DFT results

compound	space group	functional	nearest-neighbour Mn–O distance [angstrom]	nearest-neighbour Zn–O distance [angstrom]	nearest-neighbour Nd–O distance [angstrom]
Nd2ZnMnO6	C2/m	r2SCAN+U	1.89	2.04	2.35